| Formula | Space group | Case | Theory | Remark | Result |
|---|---|---|---|---|---|
| (100)-oriented K2CuNbSe4 surface | Fddd | 4.3 Å film | r²SCAN | - | mean nearest-neighbour distance 2.580 angstrom; geometric slab thickness excluding atomic radii 4.416 angstrom; shortest nearest-neighbor distance 2.293 angstrom |
| (10-10)-oriented Mn5Ir surface | P-62m | 3.8 Å film | GGA-PBEsol | doubtful | mean nearest-neighbour distance 2.349 angstrom; geometric slab thickness excluding atomic radii 2.363 angstrom; shortest nearest-neighbor distance 2.326 angstrom |
| GaSe | C2/m | ultrathin sheet, 1 layer | r2SCAN+D3(BJ) | - | mean nearest-neighbour distance 2.437 angstrom; separation of the outermost nuclei along the surface normal 5.229 angstrom; lattice constant a 3.753 angstrom; lattice parameter b 22.11 angstrom |
| Mg2YAg | - | (110) film, about 7 Å thick, with In for the outermost Mg | GGA-PBEsol | - | mean nearest-neighbour distance 2.930 angstrom; separation of the outermost nuclei along the surface normal 5.638 angstrom; nearest-neighbor distance between a substituted site and the rest of the film 3.000 angstrom |
| R-Nb2O5 | C2/m | (010) surface, 9.6 Å film | HSE | - | mean nearest-neighbour distance 1.836 angstrom; geometric slab thickness excluding atomic radii 8.480 angstrom; shortest nearest-neighbor distance 1.749 angstrom |
| MnFe2 | Fmmm | (001) surface, 11.9 Å film | GGA-PBEsol | - | mean nearest-neighbour distance 2.383 angstrom; geometric slab thickness excluding atomic radii 9.818 angstrom; shortest nearest-neighbor distance 2.377 angstrom |
| (11-20)-oriented FePt2Au surface | R-3m | 6.9 Å film | r²SCAN | - | mean nearest-neighbour distance 2.600 angstrom; geometric slab thickness excluding atomic radii 5.694 angstrom; shortest nearest-neighbor distance 2.509 angstrom |
| (311)-oriented A15 W surface | - | 5.9 Å film | r²SCAN | - | mean nearest-neighbour distance 2.542 angstrom; geometric slab thickness excluding atomic radii 4.945 angstrom; shortest nearest-neighbor distance 2.444 angstrom |
| (100)-oriented InGaAl3P5 surface | Imm2 | 5.9 Å film | HSE | - | mean nearest-neighbour distance 2.368 angstrom; geometric slab thickness excluding atomic radii 4.482 angstrom; shortest nearest-neighbor distance 2.327 angstrom |
| CsAc2F7 | Cmmm | (100) surface, 3.9 Å film | HSE | - | mean nearest-neighbour distance 2.435 angstrom; geometric slab thickness excluding atomic radii 3.042 angstrom; shortest nearest-neighbor distance 2.244 angstrom |
| CoSn2 | I4/mcm | (101) surface, 8.2 Å film | GGA-PBEsol | - | mean nearest-neighbour distance 2.580 angstrom; geometric slab thickness excluding atomic radii 6.793 angstrom; shortest nearest-neighbor distance 2.523 angstrom |
| SrZn2Ge2 | P4/nmm | (100) surface, 6.5 Å film | r²SCAN | - | mean nearest-neighbour distance 2.696 angstrom; geometric slab thickness excluding atomic radii 4.688 angstrom; shortest nearest-neighbor distance 2.472 angstrom |